triclinic CoZn<sub>3</sub>V<sub>8</sub>O<sub>16</sub> (space group P1) by PBE+U => energy of formation -2.33 eV per atom
monoclinic HfPtS<sub>2</sub>Se<sub>2</sub> (space group P2/m) by DFT (r2SCAN) (remark: doubtful: it includes the strain energy of another functional's geometry) => energy of formation -1.00 eV per atom
orthorhombic AgCu<sub>3</sub>Ni<sub>2</sub>Sn<sub>2</sub> (space group Amm2) by DFT (PBEsol) (remark: doubtful: it includes the strain energy of another functional's geometry) => energy of formation -0.03 eV per atom
rhombohedral ordered RuGe<sub>0.25</sub>Si<sub>0.75</sub> (space group R3) by DFT-LDA => energy of formation -0.57 eV per atom